Simulation summary

| crystal | space group | method | remark | total magnetic moment per atom [μB per atom] |
|---|---|---|---|---|
| Pb8MnTi7O24 | P4mm | r2SCAN meta-GGA | the magnetic order is undecided | 0.07 |
| HfGeTe4 | Pmn21 | rev-vdW-DF2 | - | 0.00 |
| thortveitite-type dizinc pyrophosphate | - | HSE06 hybrid DFT | - | 0.00 |
| NaAlGe2Si | No. 156 | r2SCAN+rVV10 | - | 0.00 |
| A7 elemental phosphorus | - | r2SCAN+rVV10 | - | 0.00 |
| ZrTi3C4 | R-3m | r2SCAN meta-GGA | - | 0.00 |
| Ca3Ti2O7 | No. 62 | r2SCAN meta-GGA | - | 0.00 |
| LiBa3Nb2O5(BO3)2F | No. 44 | r2SCAN meta-GGA | - | 0.00 |
| Pt3AuInBi2Te | No. 156 | DFT (PBEsol) | - | 0.00 |
| SrCu2Al2Si | No. 65 | DFT (PBEsol) | - | 0.00 |
| K3As7 | No. 36 | r2SCAN meta-GGA | - | 0.00 |
| MgAgAs-type TiPtGe | - | r2SCAN meta-GGA | - | 0.00 |
| ScCu3Al2 | No. 194 | r2SCAN meta-GGA | - | 0.00 |
| thallium indium sulfide-II | - | DFT (PBEsol) | - | 0.00 |
| TlSc2PS2 | P-3m1 | r2SCAN meta-GGA | - | 0.00 |
| NbSiN3 | C2/m | r2SCAN meta-GGA | - | 0.00 |